Simulation summary

* N on O's site with added H near the interface of amorphous Al2O3 on amorphous InGaZn4O7, 0.3 Å into the amorphous Al2O3 from interface 1: TASK (remark: one site in one model; the glass itself may hold the carrier; includes a wider rearrangement of the stack; the same calculation in HSE06 missed its lab check) +3/0 trap level above the valence band edge of amorphous InGaZn4O7 0.02 eV
* Zn vacancy near the a-HfO2/a-InGaZn4O7 heterojunction, in the amorphous InGaZn4O7, 2.2 Å away from interface 1: TASK (remark: one site in one model; the glass itself may hold the carrier; the defect moves or rebonds away from this site; includes a wider rearrangement of the stack; a lower state of another sort isn't counted; the same calculation in HSE06 missed its lab check) +1/-2 trap level above the valence band edge of amorphous InGaZn4O7 0.42 eV